Calculated properties

With r2SCAN, we obtain for yttrium cobalt aluminum silicide (Y3CoAl3Si2) (P-62m) a V/N of 18.8 Å3/atom. With PBEsol, we obtain for Co5Al (P-62m) (+1% biaxial strain in the (0001) plane) a V/N of 10.9 Å3/atom. Calculations on barium iridium oxide (Ba2IrO6) (Fm-3m) (+3% equibiaxial strain in (110)) with PBEsol yield a V/N of 15.1 Å3/atom. With PBEsol, we obtain for intermetallic Hf3Ga2 (P4/mbm) a V/N of 18.7 Å3/atom.